First-principles data

Task: estimate the RPBE result for YAlO3 (I4/mcm) (at 16 GPa).
Answer: theoretical bandgap energy 3.77 eV

Task: estimate the r2SCAN meta-GGA result for Zr2Se3Te (P-3m1).
Answer: theoretical bandgap energy 0.00 eV

Task: estimate the r2SCAN meta-GGA result for Ga4 In1 Sb5 (R3m, No. 160) (at the lattice parameters of InAl4Sb5).
Answer: theoretical bandgap energy 0.00 eV

Task: estimate the r2SCAN+D3(BJ) result for Pt4 S1 Se4 Te3 (Pm, No. 6) (sheared by +3.6% between the [010] and [001] axes).
Answer: theoretical bandgap energy 0.00 eV

Q: What does DFT (PBE) give for Al2 C2 Nb1 Ti3 (P-3m1, No. 164) (P-3m1-ordered, unlike-pair fraction 0%)?
A: The theoretical bandgap energy is 0.00 eV.

Task: estimate the GFN1-xTB (tight binding) result for Hf1 N8 Si4 Zr1 (Pm, No. 6).
Answer: theoretical bandgap energy 1.45 eV

Task: estimate the DFT (PBEsol) result for GaAl2B3N6 (Cm) (-3% uniaxial strain along [100]).
Answer: theoretical bandgap energy 3.90 eV

Task: estimate the DFT (PBE) result for Ge2 Nb1 O8 Sc1 (I-4, No. 82) (under uniaxial strain of +2% in the [001] direction, other dimensions fixed).
Answer: theoretical bandgap energy 2.92 eV

Task: estimate the HSE06@PBE result for beta-SiC (-1% isotropic strain within the (001) plane).
Answer: theoretical bandgap energy 2.19 eV
As measured, unstrained SiC (3C, F-43m) has a band gap of 2.2 eV (bulk).

Q: What does GW (G0W0@PBE) give for O5 Sn1 W1 (Pm, No. 6) (+2.25% isotropic strain within the (010) plane)?
A: The theoretical bandgap energy is 2.29 eV.

Q: What does LDA+SOC give for MnAu (Pm-3m) (+1% uniaxial strain along [001])?
A: The theoretical bandgap energy is 0.00 eV.
In experiments on unstrained MnAu (phase not stated), the band gap is 0 eV (metallic, no gap).

Task: estimate the DFT-LDA result for Ge1 O2 Sn1 (P4/nmm, No. 129) (+3% isotropic strain within the (001) plane).
Answer: theoretical bandgap energy 0.99 eV

Q: What does GLLB-SC give for monoclinic ZrO2 (P21/c) (+1.6% biaxial strain in the (010) plane)?
A: The theoretical bandgap energy is 6.77 eV.
As measured, unstrained ZrO2 (monoclinic, P21/c) has a band gap of 5.83 eV (direct).

Q: What does DFT (PBE) give for Mo1 S1 Te3 V1 (P3m1, No. 156)?
A: The theoretical bandgap energy is 0.00 eV.

Q: What does HSE06@PBE give for Cl3 Li1 Tl1 (Fm-3m, No. 225) (remark: doubtful: differences from other cells or methods may come from unequal k-meshes, smearings or other settings)?
A: The theoretical bandgap energy is 1.43 eV.

Task: estimate the LAK result for O4 Ta1 W1 (P-421m, No. 113) (uniaxial strain ε = -3% along [100]).
Answer: theoretical bandgap energy 0.00 eV